## Ba2CuIn3 (Cm, monoclinic)
r2SCAN results
rigidity modulus: 15.2 GPa
modulus of elasticity in tension: 39.5 GPa
Poisson ratio: 0.30
volumetric mass density: 6.26 g/cm³
bulk modulus: 31.0 GPa
universal anisotropy: 2.2

## LaCu2Al (R-3m)
r2SCAN results
rigidity modulus: 27.8 GPa
modulus of elasticity in tension: 74.4 GPa
Poisson ratio: 0.34
volumetric mass density: 6.13 g/cm³
bulk modulus: 75.6 GPa
universal anisotropy: 1.6

## BaLa2IrO6(O2) (P2/m, monoclinic)
r2SCAN results
rigidity modulus: 53.8 GPa
modulus of elasticity in tension: 140 GPa
Poisson ratio: 0.31
volumetric mass density: 7.44 g/cm³
bulk modulus: 119 GPa
universal anisotropy: 0.47

## GdH2 (Fm-3m)
r2SCAN results
rigidity modulus: 51.1 GPa
modulus of elasticity in tension: 126 GPa
Poisson ratio: 0.24
volumetric mass density: 7.15 g/cm³
bulk modulus: 80.2 GPa
universal anisotropy: 0.58
measured: density = 7.08 g/cm³